DFT results

Formula; System; Functional; Remark; Result
reaction Co(Me-amd)2(g) + 7 CH3CH2OH(g) → Co(s) + 7 CH3CHO(g) + 2 N2(g) + 8 CH4(g); Me-amd: N,N'-dimethylacetamidinate; RPBE//rev-vdW-DF2; this method missed its lab check, putting depositions too far uphill; "electronic energy of reaction -3.61 eV; free energy of reaction, ΔGr, at 200 °C and a partial pressure of 1 bar for each gas -10.86 eV; free energy of reaction, ΔGr, at 300 °C and a partial pressure of 1 bar for each gas -12.12 eV; free energy of reaction, ΔGr, at 400 °C and a partial pressure of 1 bar for each gas -13.37 eV"
(0001) surface of α-quartz SiO2 with 9.7 geminal silanols per nm², after 9.7 OH/nm² have been substituted by F; one impact of a neutral 25 eV Ar atom, incident along the normal, aimed at a point 0.1 Å from the highest Si atom, on a line that passes 0.91 Å from F 1.3 Å above the top and 0.10 Å from Si at the top, slab at 0 K, at the moment of the greatest force on the projectile; RPBE on r2SCAN geometries; "not checked against measurements; one trajectory, not a mean"; potential energy change ΔE_pot from the resting slab and far-off projectile 7.13 eV
hydroxylated α-Al2O3(0001), with 15.3 bridging OH per nm²; band of the O-C stretch of CH3 bonded to O (2 modes per cell) at the reacting site after the step O-H* + SiPh(OMe)3 → O-SiPh(OMe)2* + MeOH, 1.4 nm² cell; DFT-PBEsol; the product may have lower forms; mean bond distance of the stretching bonds 1.421 Å
HCHO adsorbate on Rh(100); -; optB88-vdW//rev-vdW-DF2; the same calculation in rev-vdW-DF2 missed its lab check on binding energies; "ΔG_ads (harmonic approximation, 200 °C, 10 Pa) -0.17 eV; ΔG_ads (harmonic approximation, 300 °C, 10 Pa) 0.09 eV; ΔG_ads (harmonic approximation, 400 °C, 10 Pa) 0.35 eV"
Si2Cl6* → 2 SiCl3* at the Si-terminated tetragonal MoSi2(112) surface covered beforehand by 4.8 I per square nanometre; 1.24 nm² cell; RPBE//rev-vdW-DF2; "the barrier may be too high, as the path starts above the reactants' lowest state; the surface itself rearranges; the layer rearranges into a higher form than its reference, and a lower one may exist; the reactant is unbound in this method, so this means little"; ETS − EIS, with the adsorbed reactant as initial state 5.30 eV
the reaction Hf(CH3O)(MeCp)2(NH3)* → Hf(CH3O)(MeCp)2* + NH3* on Hf/N-terminated HfN(100); -; harmonic transition-state theory on r2SCAN+rVV10//rev-vdW-DF2; the same calculation in rev-vdW-DF2 missed its lab check on barriers; "lg(k_fwd/s⁻¹) at 200 °C 0.2; lg(k_fwd/s⁻¹) at 300 °C 2.4; lg(k_fwd/s⁻¹) at 400 °C 3.9; log10 of the site-normalized backward rate constant in s⁻¹ at unit coverages, 300 °C -4.2"
adsorbate-free β-Si3N4(0001) surface; "band of the antisymmetric deformation of CH3 bonded to two Si (mixed with the antisymmetric deformation of CH3 bonded to N; the higher in wavenumber of 2 such; one mode per cell) at the reacting site after the step SiMe3(NMe2) → SiMe3* + NMe2*, 1.5 nm² cell"; DFT-PBEsol; "not checked against measurements; the product may have lower forms; rough, from few k-points"; IIR per cell (in-plane, x + y) 19 km/mol
tin-doped Hf0.5Zr0.5O2 in the polar Pca2_1 phase, Sn on 6.25% of cation sites; (111) film at +2% biaxial strain, one quasi-random Hf15Zr15Sn2O64 cell; DFT-PBEsol; not checked against measurements; "⟨ε^S⟩, static relative permittivity 26.6; through-thickness static dielectric constant at fixed strain 24.7; ⟨ε∞⟩ 5.30; low-frequency dielectric constant along [100], the long axis, at constant strain 21.5; strain-clamped static dielectric constant εbb 29.1; low-frequency dielectric constant along [001], the polar axis, at constant strain 29.2"